Simulation summary

## LiYbCu2P2(0001) slab (space group P-3m1, trigonal), terminated by half a layer of Li, with Cu beneath
DFT-r2SCAN results
outward relaxation of surface Li atoms relative to the slab center: -0.10 Å

## y-Y2Si2O7
DFT-r2SCAN results
dNN(Si–O): 1.61 Å
dNN(Y–O): 2.24 Å

## Cu2AlBS4 (space group I-4, tetragonal), Cu vacancy (VCu), 2c site (0, 0.5, 0.25)
DFT-HSE06 results
transition level ε(0/-1) measured from the VBM: 0.19 eV
transition level ε(0/-1) measured down from the CBM: 2.81 eV

## double perovskite Sr2SmSbO6, substitutional Si on the Sb site (SiSb), at the defect's most favorable μ limit
r2SCAN with HSE06 band edges results
remark: further charges may be stable
midgap formation energy: 2.30 eV

## CuHg2BS4 (space group I-4), Hg on Cu's site, in the growth that favours it most
r2SCAN with HSE06 band edges results
remark: further charges may be stable
midgap formation energy: 0.45 eV

## C26H28CdN4O8(10-1) slab (space group P-1, triclinic), terminated by H (out of HO), with H (out of CH3), C, CH, C (out of CH), H (out of CH), C, CH2 (out of CH3), O, H, CH, O (out of HO) and CH4N beneath
r2SCAN+rVV10 results
azimuthally averaged tensile surface stress: 0.1 N/m

## Mg3ZnS4 (space group P-43m, cubic), Mg vacancy (VMg), at the defect's most favorable μ limit
r2SCAN with HSE06 band edges results
remark: further charges may be stable
midgap formation energy: 1.94 eV

## KAsOF4(001) slab (space group P21/c, monoclinic), terminated by 2 F, with KF beneath
DFT-r2SCAN results
azimuthally averaged tensile surface stress: 0.2 N/m

## ThAuSi (space group P-6m2, hexagonal), dilute-limit Sb incorporation
DFT-r2SCAN results
remark: it replaces Si; with a chemical potential of -1.19 eV for the replaced atom
E_sol relative to the pure solute element: -1.00 eV

## cubic BAs (space group F-43m), Be on B's site, in the growth that favours it most
r2SCAN with HSE06 band edges results
E_f(q = 0, EF = E_VBM): 1.26 eV
E_f(q = -1, EF = E_VBM): 1.34 eV

## Bi2InS4Cl(20-3) slab (space group C2/m, monoclinic), S-terminated, with half a layer of Cl, S and Bi beneath, from the bulk band edges
r2SCAN+rVV10 results
valence band maximum below the vacuum level: 7.00 eV

## NaLi2CuBr4 (space group I-42m, tetragonal), substitutional Mg on the Li site (MgLi)
DD-RSH-CAM results
remark: further charges may be stable
transition level ε(+1/-1) measured from the VBM: 5.37 eV
transition level ε(+1/-1) measured down from the CBM: 1.29 eV

## VS2 (space group P63mc, hexagonal)
r2SCAN+rVV10 results
exfoliation energy normalised by in-plane area: 22.7 meV/Å^2
energy cost per atom of exfoliating a layer: 69 meV/atom
monolayer IP: 5.74 eV
χ (monolayer): 5.65 eV

## rock salt ThC(100) slab, ThC-terminated, with ThC beneath
DFT-r2SCAN results
outward relaxation of surface Th atoms relative to the slab center: -0.05 Å
outward relaxation of surface C atoms relative to the slab center: -0.19 Å

## GaBr2(101) slab (space group Pnna, orthorhombic), Ga-terminated, with Br beneath
r2SCAN+rVV10 results
γ_surf: 0.14 J m⁻²

## RhSnS (space group P21/c), F on S's site
r2SCAN with HSE06 band edges results
remark: further charges may be stable
transition level ε(0/-1) measured from the VBM: 0.21 eV
transition level ε(0/-1) measured down from the CBM: 0.34 eV

## 3C-SiC (space group F-43m), B on Si's site next to a vacancy of Si
DFT-HSE06 results
remark: B_Si–v_Si(0) can rearrange into a lower defect; B_Si–v_Si can rearrange into a lower defect; v_Si can rearrange into a lower defect
Eb for B_Si (q = 0) + V_Si (q = 0) ⇌ (B_Si-V_Si) (q = 0) (positive means attraction): 0.92 eV

## BaTe4O9 (space group C2/c), interstitial O
DFT-HSE06 results
remark: further charges may be stable
transition level ε(0/-2) measured from the VBM: 2.21 eV
transition level ε(0/-2) measured down from the CBM: 2.09 eV

## LaYb3S6(100) slab (space group P21/m, monoclinic), S-terminated, with YbS beneath
r2SCAN+rVV10 results
sphere-integrated magnetisation of the outermost ytterbium atoms: 0.65 μB

## HgCdO2(31-1) slab (space group C2/m, monoclinic), O-terminated, with HgCd beneath
DFT-r2SCAN results
calculated forbidden gap width at the crystal surface: 0.95 eV

## Ca10Bi4O3 (space group I4/mmm), (103) surface, ending in half a plane of Ca over CaO
r2SCAN+rVV10 results
work function φ: 2.62 eV

## ThCr2Si2-type PrNi2As2(103) slab (space group I4/mmm, tetragonal), Ni-terminated, with As beneath
DFT-r2SCAN results
outward relaxation of surface Ni atoms relative to the slab center: -0.43 Å

## wurtzite GaN (space group P63mc, hexagonal), substitutional Sc on the Ga site next to a native Ga interstitial (Sc_Ga–Ga_i)
DFT-HSE06 results
remark: the host may rearrange around Sc_Ga–Ga_i(-1); shallow levels aren't counted
minimum stable charge: -1 e

## In2GeS (space group I-42d, tetragonal), neutral In vacancy (VIn), indium-rich environment
r2SCAN+rVV10 results
ΔEf: 2.31 eV